Computed values

Q: What does HSE06 hybrid DFT give for the N–N complex (N<sub>O</sub>–N<sub>O</sub>) in InGaZnO<sub>4</sub> (IGZO) (P2/m) (ordered-cation model, ground-state structure for each q) (remark: the spin is unsure; the supercell may bias an open shell's anisotropy; not checked against measurements)?
A: The gradient of formation energy against tensile biaxial strain, (001) plane, charge +2, p-type limit (E<sub>F</sub> at VBM) is 22 meV/% and the strain derivative of the defect formation energy under uniaxial tension along [100], charge state +2, Fermi level at the VBM is -16 meV/%.

Task: estimate the ωB97X-D3(BJ) result for the gas-phase ligand redistribution reaction Si(CH<sub>3</sub>)<sub>3</sub>(N(CH<sub>3</sub>)<sub>2</sub>) + Si<sub>2</sub>H<sub>6</sub> → SiH(CH<sub>3</sub>)<sub>2</sub>(N(CH<sub>3</sub>)<sub>2</sub>) + CH<sub>3</sub>SiH<sub>2</sub>SiH<sub>3</sub>.
Answer: ΔS‡(298 K, 1 bar) relative to separated reactants on the singlet surface -191.2 J/(mol K) and change in zero-point energy on going from the free reactants to the singlet transition state 11.1 kJ mol⁻¹

Q: What does optB88-vdW on rev-vdW-DF2 geometries give for an ordered monolayer of the alkene C13H26 (Si-H* + R-CH=CH2 → Si-CH2CH2R*, R = undecyl) on Si(111) with every atop Si site capped by one H atom (packing density 5.21 molecules/nm², 2 per supercell) (remark: this kind of calculation missed its lab check; such changes were mostly too negative)?
A: The Φ<sub>coated</sub> − Φ<sub>uncoated</sub> (step in E<sub>vac</sub> at zero band bending) is -0.82 eV.

Task: estimate the transition-state theory on rev-vdW-DF2//r2SCAN+rVV10 result for the reaction O-H* + (O)2GaEt* → (O)3Ga* + C2H6 (later ligand exchange; following O-H* + GaEt3 → O-GaEt2* + C2H6 and then O-H* + O-GaEt2* → (O)2GaEt* + C2H6; the grafted Ga is bonded to two O of the surface) on non-crystalline SiO<sub>2</sub> with 4.1 surface OH per nm² (periodic surface cell, 1.45 nm²) (remark: r2SCAN+rVV10 missed its lab check on barriers; may be largely strain; one patch of a glass that a learned potential made).
Answer: decadic logarithm of the kinetic constant for passing over the barrier, k in s⁻¹, at 100 °C -11.0, decadic logarithm of the kinetic constant for passing over the barrier, k in s⁻¹, at 200 °C -6.1, decadic logarithm of the kinetic constant for passing over the barrier, k in s⁻¹, at 300 °C -2.8 and decadic logarithm of the kinetic constant for passing over the barrier, k in s⁻¹, at 400 °C -0.6

Task: estimate the HSE06+rVV10 on r2SCAN+rVV10 geometries result for single Co atom on suspended pristine graphene, 2% biaxial tension applied (remark: not checked against measurements; assumes that the spin changes freely).
Answer: out-of-plane migration barrier through the layer from the landing site 7.26 eV

Q: What does RPBE//rev-vdW-DF2 give for CCHCHCCCO adsorbed on the Mo (111) facet (remark: the same calculation in rev-vdW-DF2 missed its lab check)?
A: The formation energy w.r.t. CH<sub>4</sub>(g) + H<sub>2</sub>O(g) + H<sub>2</sub>(g) is 7.52 eV.

Q: What does binary-encounter-Bethe (BEB) theory on Hartree-Fock orbitals with an ωB97M-V threshold give for gaseous Rh(CO)(N2) (name: carbonyl(dinitrogen)rhodium) (remark: not checked against measurements; Hartree-Fock's electronic state may differ from DFT's)?
A: The total electron-impact ionization cross section Q<sub>ion</sub>(8 eV) is 0.0319 Å², the total electron-impact ionization cross section Q<sub>ion</sub>(10 eV) is 0.323 Å², the total electron-impact ionization cross section Q<sub>ion</sub>(12 eV) is 0.926 Å², the total electron-impact ionization cross section Q<sub>ion</sub>(15 eV) is 2.00 Å², the total electron-impact ionization cross section Q<sub>ion</sub>(20 eV) is 3.74 Å² and the total electron-impact ionization cross section Q<sub>ion</sub>(30 eV) is 6.92 Å².

Q: What does r2SCAN+rVV10 give for the reaction O-H* + Hf(OMe)4 → O-Hf(OMe)3* + MeOH (first ligand exchange) on hydroxylated monoclinic HfO2(-111), with 2.3 terminal OH and 2.3 bridging OH per nm² (1.31 nm² cell)?
A: The new Hf-O bond length in the product is 2.07 Å.

Task: estimate the RPBE//rev-vdW-DF2 result for the reaction Ni(iPr-dad)2* → Ni(iPr-dad)* + iPr-dad* on Ni/Si-terminated NiSi(111) (iPr-dad: 1,4-diisopropyl-1,4-diazabutadiene) (remark: this method puts whole depositions too far uphill; the surface itself rearranges).
Answer: Δ<sub>r</sub>E for separately adsorbed species -3.90 eV

Q: What does HSE06 hybrid DFT give for an O vacancy near the Al<sub>2</sub>O<sub>3</sub>/4H-SiC(0001) interface (3.1 Å into amorphous Al<sub>2</sub>O<sub>3</sub> from interface 2 (C face, (000-1), of 4H-SiC), site bonded to 3 Al) (remark: one site in one model; a lower structure may be missing; this method missed its lab check)?
A: The (+2/+1) charge transition level above the VBM of 4H-SiC is 1.03 eV, the +2/+1 ionization level below the CBM of 4H-SiC is 2.11 eV, the E(+2/+1) − E<sub>V</sub>, with E<sub>V</sub> of amorphous Al<sub>2</sub>O<sub>3</sub> is 3.19 eV and the conduction band minimum of amorphous Al<sub>2</sub>O<sub>3</sub> minus the (+2/+1) charge transition level is 2.25 eV.

Q: What does scalar-relativistic PBE0 give for the Ga–Ir pair (neutral atoms, isolated) (lowest-energy state found, zero impact parameter, as a function of c.m. collision energy) (remark: not checked against measurements; lacks spin-orbit coupling, which matters here)?
A: The r<sub>min</sub> at 1 eV is 1.785 Å, the r<sub>min</sub> at 3 eV is 1.716 Å, the r<sub>min</sub> at 10 eV is 1.573 Å, the r<sub>min</sub> at 30 eV is 1.374 Å and the r<sub>min</sub> at 100 eV is 1.121 Å.

Q: What does PBE0-D3(BJ)//ωB97X-D3(BJ) give for the gas-phase dissociative ionization e⁻ + ZrEtCl2 → ZrCl2⁺ + C2H5 + 2 e⁻ (remark: not checked against measurements)?
A: The reaction threshold energy from thermochemistry at 0 K is 10.16 eV.

Task: estimate the PBEsol on r2SCAN geometries result for Cu substituting for Ru at the (111) coherent twin boundary in Ru (ruthenium) (Fm-3m) (remark: not checked against measurements; the reference site may not be converged).
Answer: ΔE<sub>seg</sub> (site adjacent to the fault plane, nearest position, negative = segregation favored) 0.100 eV and minimum segregation energy among sites near the fault, negative if attractive -0.084 eV

Q: What does GGA-PBEsol give for substitutional Fe on the C site in 4H-silicon carbide (iron shifted off the quasicubic carbon position in the 4H phase, relaxed geometry, net charge +2, 2 unpaired electrons) (remark: from a small supercell, whose images affect the defect strongly; rough, as it relaxed to another structure than r2SCAN's; that move may be an artifact of one k-point)?
A: The iron–carbon separation (2 closest C atoms neighbouring Fe or its initial position) is 2.05 Å, the interatomic distance from Fe to its 3rd nearest C among the neighbours of Fe and of its original site is 2.09 Å, the iron–silicon separation (2 closest Si atoms neighbouring Fe or its initial position) is 2.17 Å, the interatomic distance from Fe to its 3rd nearest Si among the neighbours of Fe and of its original site is 2.17 Å, the d(Fe–Si) for the 4th closest Si atom among the neighbours of Fe and of its initial site is 2.47 Å and the d(Fe–Si) for the 5th closest Si atom among the neighbours of Fe and of its initial site is 3.44 Å.

Task: estimate the HSE06 hybrid DFT result for substitutional Sr on the Ge site in GeSi<sub>3</sub> (P-4m2) (atomically ordered alloy) (remark: a charge may not be stable; this method missed its lab check).
Answer: lowest stable charge state -2 e

Task: estimate the a collision-limit estimate on ωB97M(2)//PBE0-D3(BJ) result for the gas-phase reaction Hf(NH2)(NMe2)3 → Hf(NH2)(NMe2)2 + NMe2 (remark: not checked against measurements).
Answer: upper-bound log10 k(p→∞) at 200 °C, with k in s⁻¹ -24.1, upper-bound log10 k(p→∞) at 300 °C, with k in s⁻¹ -16.5 and upper-bound log10 k(p→∞) at 400 °C, with k in s⁻¹ -11.2